| compound | symmetry | case | functional | remark | result |
|---|---|---|---|---|---|
| MgCdSn2Sb4 | I-4 | - | r²SCAN | - | directionally averaged hole effective mass (harmonic mean) 0.078 m0 |
| CsRbK2Cd4As4 | C2/m | +2.4% uniaxial strain along [001], other dimensions held | PBEsol | - | calculated energy band gap 0.00 eV |
| HgCd₃SSe₃ | Cm | - | PBEsol | - | heat of formation -0.49 eV per atom |
| KNa₂Au₃SbP | R3m | +0.8% (0001) biaxial strain | PBEsol | - | lowest ω_opt(Γ) (< 0 if imaginary) 38.78 cm^-1 |
| BiVO₄ | C2/m | using the InVO₄ cell parameters | r²SCAN | - | lowest ω_opt(Γ) (< 0 if imaginary) -92.35 cm^-1 |
| CsCl2 | C2/m | - | HSE06 | without LO-TO splitting | highest optical phonon frequency at Γ 429 cm^-1 |
| LiAg₂Ga₃O₆ | C2/m | - | SevenNet-l3i5 (machine-learned potential) | - | Voigt–Reuss–Hill shear modulus 37.94 GPa; VRH-averaged elastic modulus E 103.5 GPa; maximum zone-centre vibrational frequency of the computational cell 639.8 cm^-1; ν (Hill average) 0.364; polycrystalline longitudinal elastic wave velocity vl 5.433 km/s; shear sound speed (polycrystalline) 2.515 km/s |
| InGa4N5 | I-4 | - | PBEsol | - | shear sound speed (polycrystalline) 3.798 km/s; Debye temperature from elastic constants 548.6 K |
| CaCdC₂N₄ | R3̄m | 1:1 superlattice | LAK | - | electron band mass 0.62 m0 |
| Sn₇GeAs₈Se₈ | P2 | at a pressure of 3 GPa | LDA | - | calculated energy band gap 0.88 eV |
| AgCu₂Bi | Pmmn | - | r²SCAN | - | volume per atom 17.9 A^3/atom |
| InS | R3̄m | -2% (0001) biaxial strain | PET-OMAD-S+D3(BJ) (machine-learned potential) | - | elastic strain energy 6.497 meV/atom; average in-plane stress (tensile positive) -2.185 GPa |
| ordered BaSe₀.₈Te₀.₂ | Immm | using the Pb₅Se₄Te cell parameters | PBEsol | - | mean nearest-neighbour distance 3.056 angstrom; average distance from the Ba site to its 6 nearest neighbors 3.088 angstrom |
| AlB₂N₃ | Cmc2₁ | (001) plane strained biaxially by +3%, remaining dimensions unchanged | vdW-DF-C09 | - | calculated Eg^dir 4.252 eV |
| MgZrAu₂Si₂ | P6̄m2 | - | HSE06 | doubtful: it includes the strain energy of another functional's geometry | heat of formation -0.58 eV per atom |
| ZnWN₂ | P6₃/mmc | -2.25% (101̄0) biaxial strain | PBEsol | - | calculated energy band gap 0.43 eV |